Simulation summary

Formula; System; Functional; Remark; Difference in gas-referenced transition-state energy between the covered and clean surfaces (covered − clean) [eV]
the reaction Ru(acac)3* + O* → Ru(CH3C(O)CHC(CH2)O)(acac)2* + OH* on Ru(0001) precovered with 5.0 O per nm²; 1.59 nm² cell, acac: acetylacetonate; r2SCAN+rVV10//rev-vdW-DF2; "the same calculation in rev-vdW-DF2 missed its lab check on clean surfaces' barriers; the clean surface's cell may differ in width"; 1.16
decomposition of surface-bound MoF6 to surface-bound MoF5 and F on Mo(110) already carrying 10.7 F adatoms per nm²; 1.12 nm² cell; optB88-vdW//rev-vdW-DF2; "the same calculation in rev-vdW-DF2 missed its lab check on clean surfaces' barriers; the layer has a lower arrangement that the search missed; the layer rearranges into a higher form than its reference, and a lower one may exist; DFT didn't follow the whole path; the clean surface's value is doubtful"; 0.58
reaction RhCp(CO)2* → Rh(CO)2* + (Cp)* on Rh(111) precovered with 12.7 H per nm²; 1.57 nm² cell; rev-vdW-DF2; "this method missed its lab check on clean surfaces' barriers; DFT didn't follow the whole path; the clean surface's value is doubtful; it binds differently on the clean surface"; 0.76